Relaxed structures from a DFT study of SiHI2 adsorbed on Si-terminated NiSi2(111) precovered with 8.7 Cl per nm²

They can include metastable forms and reference structures, such as a clean host or a free molecule. Learned potentials proposed many of the starting structures, and made any amorphous part.

A slab (Cl10HI2Ni36Si73), relaxed in rev-vdW-DF2 with the first 54 atoms held:
122
Lattice="11.5344 0 0 -5.7672 9.9891 0 0 0 30" pbc="T T F"
Si 0 2.22 6
Si 3.845 2.22 6
Si 7.69 2.22 6
Si -1.922 5.55 6
Si 1.922 5.55 6
Si 5.767 5.55 6
Si -3.845 8.879 6
Si 0 8.879 6
Si 3.845 8.879 6
Ni 1.922 1.11 6.785
Ni 5.767 1.11 6.785
Ni 9.612 1.11 6.785
Ni 0 4.44 6.785
Ni 3.845 4.44 6.785
Ni 7.69 4.44 6.785
Ni -1.922 7.769 6.785
Ni 1.922 7.769 6.785
Ni 5.767 7.769 6.785
Si 0 0 7.57
Si 3.845 0 7.57
Si 7.69 0 7.57
Si -1.922 3.33 7.57
Si 1.922 3.33 7.57
Si 5.767 3.33 7.57
Si -3.845 6.659 7.57
Si 0 6.659 7.57
Si 3.845 6.659 7.57
Si 1.922 1.11 9.139
Si 5.767 1.11 9.139
Si 9.612 1.11 9.139
Si 0 4.44 9.139
Si 3.845 4.44 9.139
Si 7.69 4.44 9.139
Si -1.922 7.769 9.139
Si 1.922 7.769 9.139
Si 5.767 7.769 9.139
Ni 0 0 9.924
Ni 3.845 0 9.924
Ni 7.69 0 9.924
Ni -1.922 3.33 9.924
Ni 1.922 3.33 9.924
Ni 5.767 3.33 9.924
Ni -3.845 6.659 9.924
Ni 0 6.659 9.924
Ni 3.845 6.659 9.924
Si 0 2.22 10.709
Si 3.845 2.22 10.709
Si 7.69 2.22 10.709
Si -1.922 5.55 10.709
Si 1.922 5.55 10.709
Si 5.767 5.55 10.709
Si -3.845 8.879 10.709
Si 0 8.879 10.709
Si 3.845 8.879 10.709
Si -1.889 3.31 12.323
Si 1.959 3.301 12.294
Si 5.771 3.315 12.293
Si -3.805 6.646 12.284
Si 0.036 6.656 12.288
Si 3.873 6.652 12.289
Si -5.715 9.966 12.295
Si -1.891 9.973 12.27
Si 1.938 9.983 12.287
Ni 7.672 2.206 13.049
Ni 1.964 5.529 13.02
Ni 5.79 5.547 13.029
Ni -1.877 5.563 13.042
Ni -3.783 8.851 13.036
Ni 0.022 8.877 13.041
Ni 3.875 8.871 13.013
Ni 0.069 2.175 13.073
Ni 3.865 2.176 13.063
Si 9.629 1.102 13.773
Si 0.041 4.422 13.79
Si 3.88 4.398 13.811
Si 7.72 4.443 13.781
Si 1.939 7.76 13.785
Si 5.82 7.777 13.817
Si 1.981 1.056 13.947
Si 5.771 1.084 13.937
Si -1.87 7.771 13.94
Si -3.733 8.848 15.448
Si 3.882 8.855 15.43
Si 0.05 2.154 15.547
Si 3.879 2.158 15.515
Si 7.71 2.264 15.503
Si 1.999 5.504 15.461
Si -1.826 5.552 15.489
Si 5.808 5.585 15.468
Si 0.051 8.882 15.463
Ni 9.599 1.117 16.001
Ni 0.073 4.384 16.026
Ni 3.916 4.414 16.047
Ni 7.761 4.501 16.015
Ni 1.98 7.715 16.017
Ni 5.825 7.801 16.066
Ni 1.93 1.046 16.246
Ni 5.866 1.12 16.228
Ni -1.808 7.745 16.277
Si -1.881 3.337 16.895
Si 1.977 3.354 16.948
Si 5.867 3.45 16.929
Si 0.137 6.564 16.927
Si 3.908 6.642 16.945
Si -3.823 6.655 16.943
Si 2.077 9.896 16.915
Si 5.613 9.953 16.978
Si -1.785 8.8 18.301
Cl 2.309 0.142 18.423
Cl 5.201 0.651 18.364
Cl 11.001 0.203 19.016
Cl -1.926 3.419 18.966
Cl 2.035 3.365 19.024
Cl 5.962 3.594 19.002
Cl 0.333 6.375 19.006
Cl 3.944 6.576 19.016
Cl 7.564 6.67 19.036
Cl 2.206 9.59 18.967
Si -1.318 8.525 20.684
H 0.148 8.713 20.843
I 3.396 0.458 21.824
I -1.92 6.49 21.925

A slab (Cl10HI2Ni36Si73), relaxed in rev-vdW-DF2 with the first 54 atoms held:
122
Lattice="11.5344 0 0 -5.7672 9.9891 0 0 0 30" pbc="T T F"
Si 0 2.22 6
Si 3.845 2.22 6
Si 7.69 2.22 6
Si -1.922 5.55 6
Si 1.922 5.55 6
Si 5.767 5.55 6
Si -3.845 8.879 6
Si 0 8.879 6
Si 3.845 8.879 6
Ni 1.922 1.11 6.785
Ni 5.767 1.11 6.785
Ni 9.612 1.11 6.785
Ni 0 4.44 6.785
Ni 3.845 4.44 6.785
Ni 7.69 4.44 6.785
Ni -1.922 7.769 6.785
Ni 1.922 7.769 6.785
Ni 5.767 7.769 6.785
Si 0 0 7.57
Si 3.845 0 7.57
Si 7.69 0 7.57
Si -1.922 3.33 7.57
Si 1.922 3.33 7.57
Si 5.767 3.33 7.57
Si -3.845 6.659 7.57
Si 0 6.659 7.57
Si 3.845 6.659 7.57
Si 1.922 1.11 9.139
Si 5.767 1.11 9.139
Si 9.612 1.11 9.139
Si 0 4.44 9.139
Si 3.845 4.44 9.139
Si 7.69 4.44 9.139
Si -1.922 7.769 9.139
Si 1.922 7.769 9.139
Si 5.767 7.769 9.139
Ni 0 0 9.924
Ni 3.845 0 9.924
Ni 7.69 0 9.924
Ni -1.922 3.33 9.924
Ni 1.922 3.33 9.924
Ni 5.767 3.33 9.924
Ni -3.845 6.659 9.924
Ni 0 6.659 9.924
Ni 3.845 6.659 9.924
Si 0 2.22 10.709
Si 3.845 2.22 10.709
Si 7.69 2.22 10.709
Si -1.922 5.55 10.709
Si 1.922 5.55 10.709
Si 5.767 5.55 10.709
Si -3.845 8.879 10.709
Si 0 8.879 10.709
Si 3.845 8.879 10.709
Si -1.893 3.303 12.31
Si 1.953 3.3 12.311
Si 5.769 3.307 12.287
Si -3.816 6.653 12.291
Si 0.032 6.66 12.288
Si 3.873 6.658 12.288
Si -5.721 9.967 12.291
Si -1.888 9.963 12.278
Si 1.948 9.983 12.268
Ni 7.684 2.205 13.005
Ni 5.787 5.545 13.038
Ni -1.891 5.559 13.035
Ni -3.79 8.856 13.045
Ni 0.049 8.875 13.03
Ni 3.874 8.879 13.022
Ni 0.042 2.17 13.082
Ni 3.872 2.162 13.071
Ni 1.96 5.555 13.053
Si 0.024 4.424 13.756
Si 3.879 4.392 13.775
Si 7.719 4.427 13.789
Si 5.801 7.782 13.812
Si 1.964 1.055 13.949
Si 9.605 1.096 13.861
Si -1.859 7.784 13.914
Si 1.96 7.777 13.884
Si 5.786 1.072 13.964
Si 7.661 2.223 15.377
Si 0.116 8.864 15.421
Si 3.843 8.867 15.435
Si -0.031 2.142 15.547
Si -1.885 5.542 15.477
Si 1.974 5.474 15.491
Si 5.812 5.514 15.477
Si -3.744 8.832 15.49
Si 3.89 2.069 15.553
Ni 3.901 4.331 15.995
Ni 0.019 4.373 15.979
Ni 7.732 4.417 16.037
Ni 5.808 7.757 16.039
Ni 9.513 1.11 16.135
Ni 1.862 1.049 16.238
Ni 1.995 7.635 16.158
Ni -1.787 7.765 16.197
Ni 5.848 1.02 16.32
Si -1.911 3.335 16.932
Si 1.928 3.337 16.882
Si 5.815 3.313 16.943
Si 0.025 6.511 16.921
Si 3.977 6.521 16.892
Si -3.796 6.64 16.924
Si 5.602 9.921 16.979
Si 7.76 0.683 17.589
Si -1.18 9.493 17.778
Cl 2.068 8.617 18.22
Cl 2.707 0.465 18.314
Cl 1.956 3.502 18.945
Cl -1.61 3.592 18.962
Cl 5.656 3.625 18.97
Cl 0.132 6.317 18.992
Cl 4.051 6.414 18.963
Cl 7.625 6.677 18.983
Cl 5.407 9.899 19.054
Cl 7.807 1.351 19.556
Si -0.724 9.252 20.255
H 0.706 8.983 20.547
I 4.441 1.365 21.423
I -1.921 7.579 21.646

A slab (Cl10HI2Ni36Si73), relaxed in rev-vdW-DF2 with the first 54 atoms held:
122
Lattice="11.5344 0 0 -5.7672 9.9891 0 0 0 30" pbc="T T F"
Si 0 2.22 6
Si 3.845 2.22 6
Si 7.69 2.22 6
Si -1.922 5.55 6
Si 1.922 5.55 6
Si 5.767 5.55 6
Si -3.845 8.879 6
Si 0 8.879 6
Si 3.845 8.879 6
Ni 1.922 1.11 6.785
Ni 5.767 1.11 6.785
Ni 9.612 1.11 6.785
Ni 0 4.44 6.785
Ni 3.845 4.44 6.785
Ni 7.69 4.44 6.785
Ni -1.922 7.769 6.785
Ni 1.922 7.769 6.785
Ni 5.767 7.769 6.785
Si 0 0 7.57
Si 3.845 0 7.57
Si 7.69 0 7.57
Si -1.922 3.33 7.57
Si 1.922 3.33 7.57
Si 5.767 3.33 7.57
Si -3.845 6.659 7.57
Si 0 6.659 7.57
Si 3.845 6.659 7.57
Si 1.922 1.11 9.139
Si 5.767 1.11 9.139
Si 9.612 1.11 9.139
Si 0 4.44 9.139
Si 3.845 4.44 9.139
Si 7.69 4.44 9.139
Si -1.922 7.769 9.139
Si 1.922 7.769 9.139
Si 5.767 7.769 9.139
Ni 0 0 9.924
Ni 3.845 0 9.924
Ni 7.69 0 9.924
Ni -1.922 3.33 9.924
Ni 1.922 3.33 9.924
Ni 5.767 3.33 9.924
Ni -3.845 6.659 9.924
Ni 0 6.659 9.924
Ni 3.845 6.659 9.924
Si 0 2.22 10.709
Si 3.845 2.22 10.709
Si 7.69 2.22 10.709
Si -1.922 5.55 10.709
Si 1.922 5.55 10.709
Si 5.767 5.55 10.709
Si -3.845 8.879 10.709
Si 0 8.879 10.709
Si 3.845 8.879 10.709
Si -1.885 3.304 12.294
Si 1.956 3.311 12.269
Si 5.792 3.312 12.306
Si -3.818 6.647 12.307
Si 0.039 6.639 12.294
Si 3.876 6.661 12.291
Si -5.744 9.986 12.277
Si -1.902 9.955 12.283
Si 1.959 9.967 12.297
Ni 0.05 2.212 13.027
Ni 3.86 2.173 12.996
Ni 7.739 2.183 13.045
Ni 1.967 5.528 13.032
Ni 0.04 8.849 13.041
Ni 3.888 8.879 13.047
Ni -1.865 5.524 13.059
Ni 5.777 5.556 13.069
Ni -3.842 8.877 13.052
Si 5.795 1.088 13.816
Si 7.717 4.416 13.758
Si 1.981 7.747 13.825
Si -1.915 7.772 13.781
Si 1.935 1.091 13.948
Si 9.688 1.098 13.919
Si 0.059 4.41 13.894
Si 3.861 4.389 13.854
Si 5.784 7.774 13.936
Si 3.881 2.122 15.361
Si 0.089 2.244 15.417
Si 1.95 5.486 15.45
Si 7.744 2.149 15.496
Si -1.915 5.538 15.495
Si 5.745 5.47 15.527
Si -3.879 8.91 15.515
Si 0.037 8.858 15.489
Si 3.915 8.898 15.501
Ni 7.693 4.385 15.979
Ni -1.929 7.779 16.002
Ni 5.795 1.072 16.074
Ni 3.843 4.287 16.122
Ni 1.983 7.745 16.056
Ni 9.732 1.128 16.203
Ni -0.038 4.476 16.174
Ni 5.771 7.652 16.218
Ni 1.947 1.141 16.29
Si 9.53 3.318 16.937
Si -3.766 6.56 16.884
Si -0.004 6.757 16.902
Si 5.818 3.263 16.951
Si 3.774 6.486 16.962
Si -1.885 9.947 16.993
Si 1.969 9.971 16.964
Si 2.595 2.969 17.556
Si 0.026 0.822 17.752
Cl 0.844 4.026 18.232
Cl 5.761 8.678 18.275
Cl -3.584 6.458 18.945
Cl 9.4 3.401 19.009
Cl 6.185 3.503 18.971
Cl 3.658 6.35 19.035
Cl -0.01 6.889 18.973
Cl -1.864 9.554 19.028
Cl 1.9 9.976 19.03
Cl 3.257 2.64 19.492
Si 0.277 1.039 20.254
H 1.607 0.404 20.469
I 4.49 9.54 21.486
I 0.283 3.11 21.614

A slab (Cl10Ni36Si72), relaxed in rev-vdW-DF2 with the first 54 atoms held:
118
Lattice="11.5344 0 0 -5.7672 9.9891 0 0 0 30" pbc="T T F"
Si 0 2.22 6
Si 3.845 2.22 6
Si 7.69 2.22 6
Si -1.922 5.55 6
Si 1.922 5.55 6
Si 5.767 5.55 6
Si -3.845 8.879 6
Si 0 8.879 6
Si 3.845 8.879 6
Ni 1.922 1.11 6.785
Ni 5.767 1.11 6.785
Ni 9.612 1.11 6.785
Ni 0 4.44 6.785
Ni 3.845 4.44 6.785
Ni 7.69 4.44 6.785
Ni -1.922 7.769 6.785
Ni 1.922 7.769 6.785
Ni 5.767 7.769 6.785
Si 0 0 7.57
Si 3.845 0 7.57
Si 7.69 0 7.57
Si -1.922 3.33 7.57
Si 1.922 3.33 7.57
Si 5.767 3.33 7.57
Si -3.845 6.659 7.57
Si 0 6.659 7.57
Si 3.845 6.659 7.57
Si 1.922 1.11 9.139
Si 5.767 1.11 9.139
Si 9.612 1.11 9.139
Si 0 4.44 9.139
Si 3.845 4.44 9.139
Si 7.69 4.44 9.139
Si -1.922 7.769 9.139
Si 1.922 7.769 9.139
Si 5.767 7.769 9.139
Ni 0 0 9.924
Ni 3.845 0 9.924
Ni 7.69 0 9.924
Ni -1.922 3.33 9.924
Ni 1.922 3.33 9.924
Ni 5.767 3.33 9.924
Ni -3.845 6.659 9.924
Ni 0 6.659 9.924
Ni 3.845 6.659 9.924
Si 0 2.22 10.709
Si 3.845 2.22 10.709
Si 7.69 2.22 10.709
Si -1.922 5.55 10.709
Si 1.922 5.55 10.709
Si 5.767 5.55 10.709
Si -3.845 8.879 10.709
Si 0 8.879 10.709
Si 3.845 8.879 10.709
Si -1.883 3.311 12.299
Si 1.954 3.312 12.277
Si 5.796 3.317 12.289
Si -3.813 6.641 12.315
Si 0.037 6.635 12.299
Si 3.865 6.645 12.299
Si -5.745 9.98 12.3
Si -1.899 9.97 12.289
Si 1.951 9.972 12.299
Ni 0.048 2.211 13.04
Ni 3.879 2.2 12.989
Ni 7.726 2.201 13.031
Ni 1.956 5.515 13.039
Ni 5.779 5.533 13.04
Ni -3.826 8.878 13.041
Ni 0.034 8.857 13.03
Ni 3.867 8.866 13.038
Ni -1.864 5.517 13.065
Si 5.794 1.095 13.824
Si 9.663 1.104 13.827
Si 7.71 4.423 13.79
Si 1.953 7.729 13.828
Si -1.898 7.761 13.791
Si 5.786 7.758 13.834
Si 1.96 1.11 13.89
Si 0.055 4.41 13.926
Si 3.865 4.407 13.89
Si 3.914 2.181 15.357
Si 0.075 2.221 15.494
Si 7.71 2.198 15.487
Si 1.961 5.484 15.493
Si 5.753 5.526 15.519
Si -1.92 5.551 15.532
Si -3.832 8.907 15.52
Si 0.029 8.873 15.485
Si 3.863 8.866 15.528
Ni 7.684 4.433 16.021
Ni -1.921 7.782 16.022
Ni 5.799 1.092 16.087
Ni 9.658 1.099 16.064
Ni 1.953 7.733 16.065
Ni 5.782 7.762 16.08
Ni 2.019 1.144 16.179
Ni 3.867 4.341 16.178
Ni -0.038 4.465 16.205
Si 9.529 3.292 16.933
Si -3.836 6.656 16.922
Si -0.011 6.755 16.935
Si 0.049 0.01 16.991
Si 5.824 3.295 16.999
Si 3.861 6.612 16.99
Si -1.863 9.96 17.001
Si 1.953 9.97 16.969
Si 2.594 2.948 17.593
Cl 0.829 3.972 18.262
Cl 9.426 3.263 19.004
Cl 6.168 3.457 19.03
Cl -3.793 6.637 18.988
Cl -0.041 6.862 19.005
Cl -1.829 9.594 19.034
Cl 1.997 9.949 19.038
Cl 0.036 0.021 19.065
Cl 3.843 6.624 19.063
Cl 3.168 2.625 19.566
